Computed values

| formula | symmetry | method | computed energy band gap [eV] |
|---|---|---|---|
| MgLu2HfO6 | R3 | HSE06 | 6.37 |